Q: What does r2SCAN ΔSCF on r2SCAN+rVV10 geometries give for a surface Hf atom (bonded to 5 O, and to S of the adsorbate; 1.7 Å below the adsorbate-free surface's top heavy atom) beside reacted H2S (split into SH (on Hf) and H (on O)) on bare non-crystalline HfO₂ (adsorbed at a surface density of 0.84 × 10¹⁴ per cm²) (remark: its lab check passed, but had no case like this; one small patch, and a learned potential made the glass; its calibration, in a metal, may not carry over; other products may be lower; less sure for a transition metal in a compound)?
A: The Hf 4f7/2 BE (vs. E_vac of the adsorbate-free surface, one-point calibration to experiment) is 21.78 eV.

Task: estimate the HSE06-D3(BJ)//r2SCAN+rVV10 with a CCSD(T) cluster correction result for the etch step (*O)3Si(CF3) + HCl(g) → (*O)3SiCl + CHF3(g) (HCl replacing CF3) on α-cristobalite SiO₂(101) at a single-silanol coverage of 4.9 groups/nm² (1.63 nm² slab model) (remark: not checked against measurements).
Answer: ΔE_ads prior to reaction (< 0 when bound) -0.40 eV